{"compound": "two-atom system of uncharged Rh and Re in free space", "system": "for the lowest-energy unrestricted determinant found", "method": "scalar-relativistic r2SCAN", "expectation value of the total spin-squared operator S² at r = 0.9 Å": 6.18, "expectation value of the total spin-squared operator S² at r = 1 Å": 6.16, "expectation value of the total spin-squared operator S² at r = 1.1 Å": 6.01, "expectation value of the total spin-squared operator S² at r = 1.2 Å": 2.01, "expectation value of the total spin-squared operator S² at r = 1.3 Å": 2.01, "expectation value of the total spin-squared operator S² at r = 1.4 Å": 2.01}
{"compound": "amorphous In2O3 (a-In2O3)", "system": "In atom (with a share of the trapped electrons; neighbours O at 2.14, 2.15, 2.17, 2.18 and 2.27 Å; nearest metal In at 3.12 Å; 2.39 Å from the defect) at an O vacancy (charge 0; the missing O was bonded to 3 In; nearest metals In at 1.9 Å, In at 2.4 Å, In at 3.1 Å, In at 3.7 Å and In at 3.8 Å)", "method": "r²SCAN", "remark": "such values missed their lab check, which had only other elements; a learned potential made the glass; the structure isn't a minimum in HSE06; it may ionize in a larger cell; includes a lasting rearrangement of the glass", "indium-115 quadrupolar coupling C_Q [MHz]": 180, "electric field gradient asymmetry parameter": 0.84}
{"compound": "the asymmetric 59° grain boundary (-3 1 7)/(0 0 -1) in MnP-type NiSi", "method": "RPBE", "remark": "not checked against measurements; a lower structure may exist", "grain boundary formation energy [J m⁻²]": 1.07}
{"compound": "clean Ru(0001) surface", "system": "reaction Ru(tmm)(CO)3 → C7H5O3Ru* + H* (by C-H scission; Ru(tmm)(CO)3 = tricarbonyl(trimethylenemethane)ruthenium) at a full inhibitor layer of pentanenitrile (bound by BuCN → C5H8N* + ½ H2; 2.5 per nm²), supercell area 1.57 nm², p_gas = 10 Pa", "method": "transition-state theory on optB88-vdW//r2SCAN+rVV10", "remark": "not checked against measurements; with estimated vibrations", "activation energy for reaction out of the adsorbed state from the Arrhenius equation at 250 °C [eV]": 1.11, "log10 of the rate constant from the adsorbed state in s⁻¹ at 250 °C": 1.8, "log10 of the reverse rate constant in s⁻¹ at 250 °C": 9.3, "log10 of the probability of reaction per gas-surface collision at 250 °C": -8.7}
{"compound": "a-InGaZnO4 (low density, 5.24 g/cc)", "system": "In atom (neighbours O at 2.10, 2.11, 2.16 and 2.17 Å; nearest metal In at 3.15 Å; 1.96 Å from the defect) with the most spin in its sphere at an O vacancy (charge +1; the missing O was bonded to 2 In and 1 Ga; nearest metals In at 1.9 Å, In at 2.0 Å, Ga at 2.1 Å, Ga at 2.9 Å and In at 3.5 Å)", "method": "LAK on r2SCAN geometries", "remark": "not checked against measurements; a learned potential made the glass; the isotropic part lacks core polarization; this form is never the stable one in HSE06", "isotropic ¹¹⁵In HFCC [MHz]": 2431, "A_min(¹¹⁵In) (hyperfine principal value of smallest magnitude) [MHz]": 2369, "¹¹⁵In A-tensor principal value (middle by absolute value) [MHz]": 2372, "strongest principal hyperfine coupling to the indium-115 nucleus [MHz]": 2553}
{"compound": "Si(001)-(2×1) with SB steps having rebonded edges and H passivation away from the reaction site", "system": "reaction AsH3(g) → AsH2* + H* (dissociative adsorption; AsH2 goes to the Si atom and H to the Ge atom) at two neighbouring rebonded atoms at a step's foot (bare Si and bare Ge), slab model with a 4.73 nm² lateral cell", "method": "rev-vdW-DF2//r2SCAN+rVV10", "remark": "not checked against measurements", "adsorption energy of the reactant before it reacts (negative values mean binding) [eV]": -0.95, "reaction energy relative to the separated reactants [eV]": -2.31}
{"compound": "amorphous In-Ga-Zn oxide (In:Ga:Zn = 3:1:2)", "system": "O atom (bonded to 4 In at 2.14 to 2.31 Å), defect-free, quenched sample 1", "method": "r²SCAN", "remark": "such values missed their lab check; a learned potential made the glass; the sign means little, as η is near 1", "¹⁷O QCC (C_Q) [MHz]": 2.37, "electric field gradient asymmetry parameter": 0.98}
{"compound": "NbAs", "space_group": "I41md, no. 109", "system": "self-supporting film (orientation (100), thickness 0.52 nm), 3 monolayers", "method": "PBEsol on rescaled r2SCAN geometries", "remark": "not checked against measurements", "excess energy with respect to bulk at 0 K [eV per atom]": 1.067, "(E − E_bulk)/A at 0 K (A the nominal surface area) [J m⁻²]": 2.55}
{"compound": "CHCNCH on Ir(111)", "method": "r2SCAN+rVV10//rev-vdW-DF2", "remark": "the same calculation in rev-vdW-DF2 missed its lab check", "E_f [CH4(g)/NH3(g)/H2(g) reference] [eV]": 4.18}
{"compound": "bare TiN(100) surface", "system": "bis(cyclopentadienyl)ruthenium adsorbed on a full inhibitor layer of butylphosphonic acid (bound by BuPO3H2 → PC4H10O3* + ½ H2; 5.6 per nm²), less one molecule per cell,, 1.78 nm² of surface per supercell", "method": "r2SCAN+rVV10", "remark": "not checked against measurements", "molecular adsorption energy (negative if bound) [eV]": -0.62}
{"compound": "single Co atom on freestanding monolayer h-BN with a single B vacancy whose 3 rim atoms are exchanged for O", "method": "RPBE on r2SCAN+rVV10 geometries", "remark": "not checked against measurements; assumes that the spin changes freely", "penetration barrier through the sheet from the landing site [eV]": 1.45}
{"compound": "a free-standing (111) film of 5 cation layers cut from monoclinic (P21/c) Hf0.5Zr0.5O2", "system": "Hf and Zr in alternate planes, with 3 NH3 taken up on each face per 49 Å² cell", "method": "r2SCAN+rVV10", "remark": "the same calculation in HSE06 missed its lab check; sensitive to the arrangement of H; the k-mesh can miss a band edge", "ionization energy from the bulk VBM at the surface with the higher vacuum level [eV]": 5.09, "ionization energy from the bulk VBM at the surface with the lower vacuum level [eV]": 4.50}
{"compound": "HBr on F-terminated monoclinic ZrO2(-111), 18.0 F per nm²", "system": "non-dissociative adsorption, θ = 0.75 nm⁻²", "method": "r2SCAN+rVV10", "remark": "the surface is metastable, as it has a lower form", "adsorbate charge state from Bader charge analysis (net charge, electron gain negative) [e]": 0.07, "VL shift upon adsorption [eV]": -0.28}
{"compound": "SiO2 on polar 4H-SiC surfaces", "system": "mean line of the regular Si atoms inside the 4H-SiC in a stack", "method": "PBEsol ΔSCF on HSE06 geometries", "remark": "one small model of the interface", "binding-energy separation between the Si 2p core level and the 4H-SiC VBM (calibrated with one measured line) [eV]": 99.78}
{"compound": "fragmentation of surface-bound Al(N(CH3)2)3Cl into Al(N(CH3)2)2Cl and N(CH3)2 adsorbates on the (111) face of Al3Sc with a mixed aluminum–scandium top layer", "method": "harmonic transition-state theory on RPBE//rev-vdW-DF2", "log10 of the rate constant of the forward reaction in s⁻¹ at 200 °C": 6.9, "log10 of the rate constant of the forward reaction in s⁻¹ at 300 °C": 8.0, "log10 of the rate constant of the forward reaction in s⁻¹ at 400 °C": 8.9, "lg(k_rev/s⁻¹) at 300 °C, site-normalised, unit coverages": 3.2}
{"compound": "two-atom system of uncharged Sc and Tc in free space", "system": "head-on impact, CM-frame energies, lowest electronic state obtained", "method": "scalar-relativistic r2SCAN", "remark": "not checked against measurements", "r_min at 300 eV [Å]": 0.800, "r_min at 1000 eV [Å]": 0.578, "r_min at 3000 eV [Å]": 0.3973}
{"compound": "elementary step AlH(CH3)Cl* → AlH(CH3)* + Cl* at the Al/Co-terminated (110) surface of CoAl", "method": "RPBE//rev-vdW-DF2", "remark": "this method puts whole depositions too far uphill", "reaction energy for separately adsorbed reactants and products [eV]": -0.21}
{"compound": "[Zr(NH3)(OH)2(H2O)5]²⁺ complex in water", "system": "eight-coordinate dodecahedral, singlet spin state", "method": "ωB97M-V/SMD//B3LYP-D4 with no outer waters", "ε_HOMO [eV]": -10.899, "E_LUMO (possibly a diffuse state) [eV]": 0.357, "implicit-solvent free energy of solvation [kJ/mol]": -957.7, "dipole moment (origin at the center of mass) [D]": 13.72}
{"compound": "gas-phase dissociative ionization e⁻ + HfMeCl → HfCl + CH3⁺ + 2 e⁻", "method": "r2SCAN-D4//ωB97X-D3(BJ)", "remark": "not checked against measurements", "0 K thermochemical limit for the reaction [eV]": 13.25}
{"compound": "gaseous VO(OH)3", "system": "name: trihydroxooxovanadium", "method": "binary-encounter-Bethe (BEB) theory on Hartree-Fock orbitals with an ωB97M-V threshold", "remark": "not checked against measurements; Hartree-Fock's electronic state may differ from DFT's", "12 eV total electron ionisation (EI) cross-section [Å²]": 0.0262, "15 eV total electron ionisation (EI) cross-section [Å²]": 0.286, "20 eV total electron ionisation (EI) cross-section [Å²]": 1.83, "30 eV total electron ionisation (EI) cross-section [Å²]": 4.74, "50 eV total electron ionisation (EI) cross-section [Å²]": 7.65, "70 eV total electron ionisation (EI) cross-section [Å²]": 8.77}
{"compound": "gaseous BH", "system": "name: boron monohydride", "method": "CCSD(T)//ωB97X-D3(BJ)", "vertical IE [eV]": 9.78, "IP_ad [eV]": 9.78}
{"compound": "OH-covered SiO2 (101) surface (α-cristobalite model) with 4.9 (Si-O)3Si-OH groups per nm²", "system": "etch step (*O)2(*S)SiF + HCl(g) → (*O)(*S)SiClF + *OH (HCl breaking the Si-O back bond; S in place of one of the site's O neighbours), periodic surface cell, 1.63 nm² in area", "method": "r2SCAN+rVV10", "ΔE_ZPE for the barrier measured from the adsorbed state [eV]": 0.06, "zero-point correction to the apparent activation barrier, measured from the separated reactants [eV]": 0.12, "ΔZPE of adsorption before reaction [eV]": 0.06, "reaction ZPE change, ΔZPE_rxn (product minus separated reactants) [eV]": 0.12}
{"compound": "Ge-O bond cleavage in GeH3-OH by H3PO4 in aqueous solution", "system": "plus 3 explicit H2O, etchant conc. 1 M, proceeding associatively", "method": "ωB97M-V/SMD//B3LYP-D4", "remark": "this method missed its lab check", "reactant-complex free energy at 25 °C, referenced to the free reactants [kJ/mol]": 15.9, "ΔG_TS1 vs. isolated reactants (Ge–O bond making plus 2 H transfers, T = 25 °C) [kJ/mol]": 54.1, "free energy ΔG of the reaction intermediate referenced to infinitely separated reactants (adduct, 25 °C) [kJ/mol]": 50.0, "ΔG(separated reactants → TS2) for Ge–O bond cleavage with transfer of hydrogen at 25 °C [kJ/mol]": 50.7}
{"compound": "In in place of one Co atom in the top plane of the ferromagnetic Co(0001) surface", "system": "relaxed In position: off-site", "method": "RPBE on rescaled rev-vdW-DF2 geometries", "remark": "the same calculation in rev-vdW-DF2 missed its lab check on pure metals", "energy to replace one cobalt atom with indium, referred to gaseous InH3 less 3/2 H2 and to ferromagnetic solid cobalt [eV]": -2.42, "segregation energy relative to the equivalent site 4.0 Å below the surface (negative if this site is favored) [eV]": -1.91}
{"compound": "L12 Zr3Al", "system": "after r2SCAN structural relaxation", "method": "r2SCAN+SOC", "ρλ at constant λ [×10⁻¹⁶ Ω m²]": 14.6}
{"compound": "reaction Si3H8* → SiH3SiHSiH3* + H* on Ru/Si-terminated CsCl-type RuSi(110) precovered with 1.2 dmbd per nm²", "system": "1.7 nm² cell, dmbd: 2,3-dimethylbutadiene", "method": "harmonic transition-state theory on optB88-vdW//rev-vdW-DF2", "remark": "the same calculation in rev-vdW-DF2 missed its lab check on clean surfaces' barriers; the surface itself rearranges", "decadic logarithm of the reactive sticking coefficient at 300 °C in the absence of blocking by the layer": 0.0}
{"compound": "Rh substituting for Al at the Σ3 (112)[1-10] symmetric tilt grain boundary in CsCl-type RhAl", "system": "one antisite atom per 0.87 nm²", "method": "RPBE", "remark": "not checked against measurements", "min E_seg vs. substitutional solute in bulk RhAl (E_seg < 0: segregation favored) [eV]": -0.88}
{"compound": "Si nitride Si-N bond cleavage by NH2O⁻ (Si(NH2)3-NH2 cluster, aqueous phase)", "system": "plus 3 explicit H2O, etchant conc. 1 M, proceeding associatively", "method": "ωB97M-V/SMD//B3LYP-D4", "remark": "this method missed its lab check", "Gibbs energy ΔG of the post-reactive complex relative to the reactants at infinite separation (25 °C) [kJ/mol]": -18.1}
{"compound": "CH3CH2OH* dissociation to CH3CHOH* + H* on F/Mo(110) with 10.7 F atoms/nm²", "system": "slab area 1.12 × 10⁻¹⁴ cm² per cell", "method": "optB88-vdW//rev-vdW-DF2", "remark": "the same calculation in rev-vdW-DF2 missed its lab check on clean surfaces' barriers; the layer rearranges into a higher form than its reference, and a lower one may exist; the layer has a lower arrangement that the search missed; the barrier may be too high, as the path starts above the reactants' lowest state", "Ea,rev (from separately adsorbed products) [eV]": 1.00}
{"compound": "β-Si3N4(0001) functionalized with NH2 at 6.0/nm² and NH at 6.0/nm²", "system": "band of the rock of NH2 bonded to two Si (one mode per cell) at the reacting site before the step N-MoCl4* + NH3 → N-MoCl3(NH2)* + HCl (earlier: MoCl5 binds at N-H and loses Cl as HCl; one surface proton had also moved), computational cell 1.5 nm² in area", "method": "rev-vdW-DF2", "remark": "not checked against measurements; less sure, as it couples to atoms that were held", "IIR per cell (E ⊥ surface) [km/mol]": 4.4}
{"compound": "W(110) with 8.0 F per nm² on its terrace", "system": "etch step *WOF + *F → WOF2(g) (the W is an adatom, and takes F from the terrace), 1.13 nm² cell", "method": "rev-vdW-DF2//r2SCAN+rVV10", "remark": "not checked against measurements; a structure isn't fully relaxed; its electronic state is in doubt; other bonds change too; the open-shell product is less sure", "reaction energy including product desorption [eV]": 4.06, "energy cost of releasing the gaseous product from its lowest adsorbed form found [eV]": 3.98}
{"compound": "a 7-layer stack of BN in Ab Bc Ca Ab Bc Ca Ab stacking", "system": "sites lettered from the bottom, anions in capitals", "method": "HSE06 on r2SCAN+rVV10 geometries", "remark": "not checked against measurements", "V_2 − V_1 (mean electrostatic potential at each layer's atoms, layers numbered from the bottom) [mV]": 133.7, "V_3 − V_2 (mean electrostatic potential at each layer's atoms, layers numbered from the bottom) [mV]": 120.1, "V_4 − V_3 (mean electrostatic potential at each layer's atoms, layers numbered from the bottom) [mV]": 118.1, "V_5 − V_4 (mean electrostatic potential at each layer's atoms, layers numbered from the bottom) [mV]": 119.8, "V_6 − V_5 (mean electrostatic potential at each layer's atoms, layers numbered from the bottom) [mV]": 116.0, "V_7 − V_6 (mean electrostatic potential at each layer's atoms, layers numbered from the bottom) [mV]": 91.1}